Q: What does DFT-r2SCAN give for the point defect C_i in 4H-silicon carbide (4H, q = -1, Cs symmetry)?
A: The bond length C-C (at the defect) is 1.430 Å and the net spin moment is 1 μB.